Simulation summary

formula, system, method, remark, ²H quadrupole coupling C_Q (eQV_zz/h) [MHz], EFG tensor asymmetry
InGaZnO₄ with an amorphous structure, "H atom (neighbours Zn at 1.68 Å (which has 3 O), Ga at 1.71 Å (4 O); nearest O at 2.50 and 2.58 Å) at interstitial H (charge -1; as H on metal; nearest metals Zn at 1.7 Å, Ga at 1.7 Å, Zn at 2.7 Å, Ga at 3.2 Å and Ga at 3.2 Å)", DFT (r2SCAN), "such values missed their lab check, which had only other elements; a learned potential made the glass; usually not the lowest form at this charge", 0.083, 0.15
amorphous 1:2:1 indium-gallium-zinc oxide, "H atom (of a hydroxyl; nearest O at 0.966 and 2.67 Å; its O has Zn at 2.03 Å (which has 4 O), Zn at 2.05 Å (4 O), Zn at 2.17 Å (3 O)) at an O vacancy holding two H (charge +2; as one H on metal and a hydroxyl; the missing O was bonded to 1 In, 2 Ga and 1 Zn; nearest metals Zn at 1.8 Å, In at 2.0 Å, Ga at 2.4 Å, Ga at 2.8 Å and Ga at 3.2 Å)", HSE06 on r2SCAN geometries, "such values missed their lab check, which had only other elements; a learned potential made the glass; includes a lasting rearrangement of the glass", 0.307, 0.04
amorphous 1:3:6 indium-gallium-zinc oxide, "H atom (neighbours Ga at 1.55 Å (which has 3 O); nearest O at 2.67 and 2.73 Å) at an O vacancy holding two H (charge 0; as two H on metals; the missing O was bonded to 1 Ga and 3 Zn; nearest metals Zn at 2.0 Å, Zn at 2.1 Å, Ga at 2.6 Å, Zn at 2.8 Å and Zn at 3.3 Å)", HSE06 on r2SCAN geometries, "such values missed their lab check, which had only other elements; a learned potential made the glass", 0.076, 0.02
a-InGaO (In:Ga = 1:2), "H atom (of a hydroxyl; nearest O at 0.989 and 1.80 Å; its O has In at 2.16 Å (which has 6 O), In at 2.20 Å (5 O), Ga at 2.26 Å (6 O)) at interstitial H (charge +1; as a hydroxyl; nearest metals Ga at 2.3 Å, In at 2.5 Å, In at 2.5 Å, Ga at 2.7 Å and Ga at 2.9 Å)", DFT (r2SCAN), "such values missed their lab check, which had only other elements; a learned potential made the glass", 0.218, 0.07
In₂O₃ with an amorphous structure, "H atom (neighbours In at 1.89 Å (which has 5 O), In at 2.04 Å (5 O); nearest O at 2.60 and 2.61 Å) at interstitial H (charge -1; as H on metal; nearest metals In at 1.9 Å, In at 2.0 Å, In at 2.9 Å, In at 3.1 Å and In at 3.1 Å)", LAK on r2SCAN geometries, "such values missed their lab check, which had only other elements; a learned potential made the glass; usually not the lowest form at this charge", 0.037, 0.69